Q: What does PET-OMat-S (machine-learned potential) give for HfMoPtTi (P4mm)?
A: The lowest optical phonon at the zone centre (negative if imaginary) is 103.5 cm⁻¹.

Q: What does SevenNet-l3i5 (machine-learned potential) give for AlCr₃ (Fm3̄m) (on the lattice of Co3Al)?
A: The lowest optical phonon at the zone centre (negative if imaginary) is -65.27 cm⁻¹.

Task: estimate the PBEsol result for AlCdSbSe (R3m).
Answer: lowest optical phonon at the zone centre (negative if imaginary) 41.18 cm⁻¹

Q: What does PBEsol give for Ba₄Cu (Pm3̄m)?
A: The lowest optical phonon at the zone centre (negative if imaginary) is 40.21 cm⁻¹.

Q: What does PET-OMat-S (machine-learned potential) give for C₄HfNbTa₂ (P2/m)?
A: The lowest optical phonon at the zone centre (negative if imaginary) is 94.43 cm⁻¹.

Q: What does r²SCAN give for CLaMo₂Si₂ (P4/mmm) (+0.8% uniaxial strain along [110])?
A: The lowest optical phonon at the zone centre (negative if imaginary) is 121.7 cm⁻¹.

Q: What does PET-OMAD-S (machine-learned potential) give for CaZnGe (P4/nmm)?
A: The lowest optical phonon at the zone centre (negative if imaginary) is 92.86 cm⁻¹.

Q: What does PBEsol give for Li2BeGeSe4 (I-4)?
A: The lowest optical phonon at the zone centre (negative if imaginary) is 70.41 cm⁻¹, the mean electronic relative permittivity is 6.253, the long-wavelength refractive index (mean over directions) is 2.501 and the birefringence (extraordinary less ordinary index) is 0.110.

Q: What does HSE06 give for Ba₂O₅Sb₂ (P2₁/c)?
A: The lowest optical phonon at the zone centre (negative if imaginary) is 39.53 cm⁻¹.

Q: What does PET-OMat-S (machine-learned potential) give for AgRh₂Sc (P4/mmm)?
A: The lowest optical phonon at the zone centre (negative if imaginary) is 92.96 cm⁻¹.

Q: What does r²SCAN give for ordered KSe₀.₇₅S₀.₂₅ (P3m1)?
A: The lowest optical phonon at the zone centre (negative if imaginary) is 44.47 cm⁻¹.

Task: estimate the PBEsol result for Mg2Cd3Te5 (R3m) (-3% biaxial strain in the (10-10) plane).
Answer: lowest optical phonon at the zone centre (negative if imaginary) 18.08 cm⁻¹

Q: What does PET-MAD-S 1.6 (machine-learned potential) give for CaSiZn (C2/m)?
A: The lowest optical phonon at the zone centre (negative if imaginary) is 95.36 cm⁻¹.

Q: What does PET-MAD-S 1.6 (machine-learned potential) give for AuFRaS (P4/nmm)?
A: The lowest optical phonon at the zone centre (negative if imaginary) is -90.64 cm⁻¹.

Task: estimate the PBEsol result for GaGeNaO₄ (I4̄).
Answer: lowest optical phonon at the zone centre (negative if imaginary) 126.5 cm⁻¹, mean electronic relative permittivity 2.955, long-wavelength refractive index (mean over directions) 1.719 and birefringence (extraordinary less ordinary index) 0.019

Q: What does HSE06 give for AgNiY₂ (Amm2) (+4.5% shear strain between [001] and [100])?
A: The lowest optical phonon at the zone centre (negative if imaginary) is 85.49 cm⁻¹.

Q: What does PBEsol give for F₆MgPb (Fm3̄m)?
A: The lowest optical phonon at the zone centre (negative if imaginary) is -53.65 cm⁻¹, the mean electronic relative permittivity is 2.152, the long-wavelength refractive index (mean over directions) is 1.467 and the birefringence (extraordinary less ordinary index) is 0.000.

Task: estimate the r²SCAN result for CdPbS₃Sn (P3m1) (+1.5% biaxial strain in the (0001) plane).
Answer: lowest optical phonon at the zone centre (negative if imaginary) 13.92 cm⁻¹

Task: estimate the SOGGA result for BaNb2O6 (C2/m).
Answer: lowest optical phonon at the zone centre (negative if imaginary) 84.33 cm⁻¹

Q: What does PBEsol give for Br₃ClCsCu₂Tl (P1) (+2.4% biaxial strain in the (001) plane, other dimensions held)?
A: The lowest optical phonon at the zone centre (negative if imaginary) is 19.73 cm⁻¹, the mean electronic relative permittivity is 3.637 and the long-wavelength refractive index (mean over directions) is 1.907.

Q: What does MACE-MPA-0 (machine-learned potential) give for Zr2SSeTe2 (Imm2)?
A: The lowest optical phonon at the zone centre (negative if imaginary) is 52.49 cm⁻¹.

Task: estimate the PBEsol result for SrLa2Ag (P4mm).
Answer: lowest optical phonon at the zone centre (negative if imaginary) 53.49 cm⁻¹

Q: What does PET-OMAD-S+D3(BJ) (machine-learned potential) give for BaCaSe₄Sr₂ (P2/m) (-2% uniaxial strain along [100])?
A: The lowest optical phonon at the zone centre (negative if imaginary) is 58.23 cm⁻¹.

Task: estimate the r²SCAN result for CuPt₂W (P4/mmm).
Answer: lowest optical phonon at the zone centre (negative if imaginary) 98.35 cm⁻¹

Task: estimate the r²SCAN result for GaK₂LuO₄ (P2/m) (on the lattice of K2LuInO4).
Answer: lowest optical phonon at the zone centre (negative if imaginary) -94.15 cm⁻¹, mean electronic relative permittivity 3.622 and long-wavelength refractive index (mean over directions) 1.903

Q: What does PBEsol give for wurtzite beryllium oxide?
A: The lowest optical phonon at the zone centre (negative if imaginary) is 323.7 cm⁻¹, the mean lattice thermal conductivity at 300 K is 368.2 W/(m K), the lattice thermal conductivity across the c axis at 300 K is 369.2 W/(m K), the lattice thermal conductivity along the c axis at 300 K is 366.2 W/(m K) and the mean lattice thermal conductivity at 300 K with a single isotope of each element is 376.1 W/(m K).
Experimentally, it has a thermal conductivity of 260 W/(m K) (beryllia, 298 K), a thermal conductivity of 370 W/(m K) (bromellite, in the basal plane) and a thermal conductivity of 272 W/(m K) (ceramic, 300 K, 2% porosity).

Q: What does r²SCAN give for hexagonal yttrium oxide (P3̄m1) (+0.8% biaxial strain in the (0001) plane)?
A: The lowest optical phonon at the zone centre (negative if imaginary) is 140.7 cm⁻¹, the mean electronic relative permittivity is 4.118, the long-wavelength refractive index (mean over directions) is 2.029 and the birefringence (extraordinary less ordinary index) is -0.042.
In the lab, unstrained Y2O3 (Ia-3) shows an electronic permittivity of 3.7 (square of refractive index). In the lab, unstrained Y2O3 (bixbyite, Ia-3) shows a refractive index of 1.91 (at 589 nm).

Q: What does SevenNet-l3i5 (machine-learned potential) give for MgPdPtSi (F4̄3m)?
A: The lowest optical phonon at the zone centre (negative if imaginary) is 71.54 cm⁻¹.

Task: estimate the HSE06 result for Al₃MoTi₂ (Cmmm).
Answer: lowest optical phonon at the zone centre (negative if imaginary) 183.1 cm⁻¹

Task: estimate the PBEsol result for Ti2CO (I41/amd).
Answer: lowest optical phonon at the zone centre (negative if imaginary) 230.3 cm⁻¹, resistivity from phonons at 300 K (in the basal plane) 13.70 μΩ cm, resistivity from phonons at 300 K (along c) 54.87 μΩ cm, electron-phonon coupling constant λ 0.597 and electrons' mean free path at 300 K 5.376 nm

Task: estimate the HSE06 result for CsAgO2 (Pmmm).
Answer: lowest optical phonon at the zone centre (negative if imaginary) 48.86 cm⁻¹

Task: estimate the r²SCAN result for SeZr₂ (P6₃/mmc) (+1.5% biaxial strain in the (11-20) plane).
Answer: lowest optical phonon at the zone centre (negative if imaginary) 80.72 cm⁻¹